Computed values

compound; case; theory; remark; forward activation energy [eV]; E_TS − E_FS [eV]; energy of reaction (final minus initial state) [eV]
O3≡Si• dangling bond near the SiO2/Si(001) interface; 3.1 Å into the amorphous SiO2 from interface 1, total charge 0, reaction: Si-F + H2O → Si-OH + HF; r2SCAN+rVV10; "one path at one site in one model; not checked against measurements"; 1.45; 1.03; 0.42